With r2SCAN, we obtain for the (11-20) surface of TiCoSi4 (R-3m) (3.6 Å film) a DOS within ~0.2 eV of EF of 0.471 states/eV per atom.
With r2SCAN, we obtain for the (001) surface of RhGa4 (P-421c) (9.7 Å film) a specific surface energy of 1.1 J m⁻².
Calculations on YIr5 (P6/mmm, #191) with PBEsol yield a DOS within ~0.4 eV of EF of 1.252 states/eV per atom.
Calculations on a (1 1 0) slab of WAl (P4/nmm, #129) (11.5 Å film) with PBEsol yield a DOS within ~0.2 eV of EF of 0.462 states/eV per atom.
Calculations on the (11-20) surface of ScTaN2 (P63/mmc) (6.1 Å film) with MACE-MPA-0 (machine-learned potential) yield a specific surface energy of 2.4 J m⁻².
Calculations on MgNiO2 (P-6m2) with PBEsol yield a DOS within ~0.4 eV of EF of 0.527 states/eV per atom, a DOS spin polarization near EF of -19.54 % and a maximum atom-resolved spin moment of 0.375 Bohr magnetons.
With rev-vdW-DF2, we obtain for Pb(Mg) in magnesium sesquicarbide (C2/m, #12) (6.25% Pb) a computed maximum gap around the Fermi energy of 1.437 eV and a computed gap between the highest occupied and lowest unoccupied levels of 1.437 eV.
Calculations on Ga substituting for Zn (9-fold site) in Y3Zn4Al7 (C2/m) (1 in 12) with PBEsol yield a DOS within ~0.4 eV of EF of 0.358 states/eV per atom.